Calculated properties

## Ag8In3Sn (R3m), +3% uniaxial strain along [0001]
PET-OMat-S (machine-learned potential) results
cell volume per atom: 21.1 Å³/atom

## intermetallic Co3Pt (I4/mmm)
PBEsol+DMFT results
maximum dynamically screened moment of a d shell in the paramagnetic state: 0.909 μB
largest instantaneous d-shell magnetic moment: 1.677 μB
mass enhancement m*/m: 2.375

## Ni3Ag2Cu2 (C2/m)
HSE06 hybrid DFT results
remark: doubtful: it relaxed to a cell whose proportions differ from the given one's by over 8%
density of states N(E) averaged over approximately EF ± 0.2 eV: 0.263 states/eV per atom
spin polarization near EF: -14.48 %
largest local magnetic moment (spin contribution): 0.984 μB

## ordered Cd0.2Zn0.8O (I4/mmm)
MACE-MPA-0 (machine-learned potential) results
incompressibility: 155 GPa

## ordered In0.4Ga0.6P0.8As0.2 (Cm), at p = 4 GPa
HSE06 hybrid DFT results
calculated minimum vertical band gap: 2.028 eV

## C26H16O2 (P21/c), +3% isotropic strain within the (010) plane
r2SCAN+D3(BJ) results
harmonic mean of the directional hole effective masses: 2.202 m_e

## C2H3CuClN (P21/m), constrained to the C2H3AuClN lattice
HSE06+D3(BJ) results
energy at which optical absorption first reaches 10 per micrometre: 4.707 eV
reflectance (589 nm): 7.711 %
589 nm refractive index: 1.769
extinction coefficient at 589 nm: 0.000
193 nm refractive index: 1.696
extinction coefficient at 193 nm: 0.689

## W2MoCo2Ni7 (C2/m), -4.5% biaxial strain in the (010) plane
CHGNet 0.3.0 (machine-learned potential) results
cell volume per atom: 11.5 Å³/atom